Computed values

TlYI4 (P21/c)
functional: DFT-r2SCAN
volume: 44.3 Å³ per atom

Ti6MoIr (I4/mmm)
functional: DFT-r2SCAN
volume: 16.0 Å³ per atom